Crystal; Symmetry; Case; Method; Remark; Result
RuGe2; C2/m; +0.5% uniaxial strain along [100]; PET-MAD-S 1.6 (machine-learned potential); -; "E(ε) − E(0) 0.282 meV/atom; σ (uniaxial, tension positive) 1.159 GPa"
trigonal Ga2In2As3Sb; P3m1; -1.6% uniaxial strain along [1-100]; r2SCAN; -; "E(ε) − E(0) 1.603 meV/atom; σ (uniaxial, tension positive) -1.257 GPa"
monoclinic carbon dioxide (CO2); C2; -3% biaxial strain in the (001) plane; optB88-vdW; -; "E(ε) − E(0) 14.77 meV/atom; average in-plane stress (tensile positive) -8.630 GPa"
AgCuSb; F-43m; -3% biaxial strain in the (001) plane; PBEsol; doubtful; E(ε) − E(0) 9.254 meV/atom
tetragonal ordered Sn0.5Ge0.5O; P4mm; -3% biaxial strain in the (001) plane; r²SCAN+rVV10; -; "E(ε) − E(0) 20.89 meV/atom; average in-plane stress (tensile positive) -7.694 GPa"
hexagonal SrLiP; P-6m2; +1.2% biaxial strain in the (11-20) plane; LDA; -; "E(ε) − E(0) 1.982 meV/atom; average in-plane stress (tensile positive) 1.320 GPa"
rhombohedral TiAs2S6; R3; +1.5% biaxial strain in the (0001) plane; LDA; -; "E(ε) − E(0) 2.390 meV/atom; average in-plane stress (tensile positive) 1.130 GPa"
orthorhombic ordered Cs0.25K0.75Cl; Cmmm; +1.5% biaxial strain in the (010) plane; PET-OMAD-S (machine-learned potential); -; "E(ε) − E(0) 1.836 meV/atom; average in-plane stress (tensile positive) 0.579 GPa"
tetragonal zinc carbodiimide (ZnCN2); I-42d; -1.5% uniaxial strain along [110], other dimensions held; PBEsol; -; "E(ε) − E(0) 0.845 meV/atom; σ (uniaxial, tension positive) -1.390 GPa"
orthorhombic Al3P2As; Imm2; +0.5% biaxial strain in the (100) plane; r2SCAN; -; "E(ε) − E(0) 0.592 meV/atom; average in-plane stress (tensile positive) 0.900 GPa"
A15 IrV3; -; +3.6% biaxial strain in the (111) plane; PET-OMAD-S (machine-learned potential); -; "E(ε) − E(0) 39.28 meV/atom; average in-plane stress (tensile positive) 12.58 GPa"
rhombohedral Zn3HgS3Te; R3m; -0.8% uniaxial strain along [1-100]; Stillinger-Weber (force field); -; "E(ε) − E(0) 0.379 meV/atom; σ (uniaxial, tension positive) -0.614 GPa"
monoclinic TaLuS4; C2/c; +1% uniaxial strain along [001]; r2SCAN; -; "E(ε) − E(0) 0.880 meV/atom; σ (uniaxial, tension positive) 1.347 GPa"
trigonal ZnLiRbF6; P312; +1.5% uniaxial strain along [0001]; PBEsol; -; "E(ε) − E(0) 0.282 meV/atom; σ (uniaxial, tension positive) 0.418 GPa"
tetragonal dilithium oxide (Li2O); P4_2/mnm; +3% biaxial strain in the (001) plane; PET-OMAD-S (machine-learned potential); -; "E(ε) − E(0) 6.682 meV/atom; average in-plane stress (tensile positive) 3.647 GPa"
trigonal AsSeCl; P3m1; -1.5% biaxial strain in the (0001) plane; r²SCAN+D3(BJ); -; "E(ε) − E(0) 3.720 meV/atom; average in-plane stress (tensile positive) -1.705 GPa"
tetragonal In4As2PSb; I-4; +2% biaxial strain in the (001) plane, other dimensions held; PBEsol; -; "E(ε) − E(0) 8.175 meV/atom; average in-plane stress (tensile positive) 2.168 GPa"
tetragonal Al3Rh2Mn; P4/mmm; +1.5% biaxial strain in the (001) plane; SevenNet-0 (machine-learned potential); -; "E(ε) − E(0) 2.724 meV/atom; average in-plane stress (tensile positive) 2.333 GPa"
monoclinic mercuric molybdate (HgMoO4); C2/c; +1.2% biaxial strain in the (100) plane; r2SCAN; -; "E(ε) − E(0) 1.046 meV/atom; average in-plane stress (tensile positive) 0.989 GPa"
rock-salt TiN; Fm-3m; +2% biaxial strain in the (111) plane, other dimensions held; GFN1-xTB (tight binding); -; "E(ε) − E(0) 13.13 meV/atom; average in-plane stress (tensile positive) 9.814 GPa"
AuIn2; Fm-3m; +1.6% uniaxial strain along [111], other dimensions held; PET-OMAD-S (machine-learned potential); -; "E(ε) − E(0) 1.601 meV/atom; σ (uniaxial, tension positive) 1.384 GPa"
tetragonal cadmium gallium oxide (CdGa2O4); P-42m; +2.4% biaxial strain in the (001) plane, other dimensions held; r²SCAN+D4; -; "E(ε) − E(0) 10.98 meV/atom; average in-plane stress (tensile positive) 5.055 GPa"
1T-SnSe2; P-3m1; +3.38% shear strain between [11-20] and [0001]; r²SCAN+rVV10; -; "E(ε) − E(0) 0.871 meV/atom; shear stress 0.307 GPa"
rhombohedral gallium(III) antimonide (GaSb); R-3m; +2% uniaxial strain along [0001]; r2SCAN; -; "E(ε) − E(0) 3.659 meV/atom; σ (uniaxial, tension positive) 1.975 GPa"
Li5NBr2; Immm; +3.38% shear strain between [010] and [100]; LDA; -; "E(ε) − E(0) 1.624 meV/atom; shear stress 0.957 GPa"
tetragonal platinous sulfide; -; -1.5% uniaxial strain along [100], other dimensions held; GFN1-xTB (tight binding); -; "E(ε) − E(0) 1.921 meV/atom; σ (uniaxial, tension positive) -2.230 GPa"
wurtzite-stannite CZSiS; -; +1.5% biaxial strain in the (001) plane, other dimensions held; PBEsol; -; "E(ε) − E(0) 4.939 meV/atom; average in-plane stress (tensile positive) 2.911 GPa"
trigonal Al2BPAs2; P3m1; +1% biaxial strain in the (0001) plane, other dimensions held; r2SCAN; -; "E(ε) − E(0) 2.302 meV/atom; average in-plane stress (tensile positive) 1.916 GPa"
trigonal GaInSTe; P-3m1; -1% biaxial strain in the (0001) plane; PBEsol+D3; -; "E(ε) − E(0) 1.621 meV/atom; average in-plane stress (tensile positive) -0.867 GPa"
tetragonal GaHfCo2; P4/mmm; +1.5% biaxial strain in the (001) plane; MACE-MPA-0 (machine-learned potential); -; "E(ε) − E(0) 3.415 meV/atom; average in-plane stress (tensile positive) 2.641 GPa"
orthorhombic cobalt phosphosulphide (CoPS); Pmn2_1; +1% uniaxial strain along [100]; optB88-vdW; -; "E(ε) − E(0) 0.895 meV/atom; σ (uniaxial, tension positive) 2.200 GPa"
Ti4RuPd; P4/mmm; -3% biaxial strain in the (001) plane; r2SCAN; -; "E(ε) − E(0) 23.32 meV/atom; average in-plane stress (tensile positive) -7.005 GPa"